At the r2SCAN+rVV10 level, amorphous In77Zn13Ge10 oxide (remark: a learned potential made the glass) shows a mass density (ρ) of 6.485 g/cm^3, a Young's modulus E of 101 GPa, a ⟨CN_cation⟩ of 5.34, a mean bond distance of 2.109 Å and an energy of formation from the elements of -1.75 eV atom⁻¹.

At the r2SCAN+rVV10 level, amorphous TiO2-La2O3-WO3 (molar ratio 52.2:24.2:23.6) (remark: a learned potential made the glass) shows a mass density (ρ) of 5.720 g/cm^3, a Young's modulus E of 86.0 GPa, a ⟨CN_cation⟩ of 6.41, a mean bond distance of 2.218 Å and an energy of formation from the elements of -3.30 eV atom⁻¹.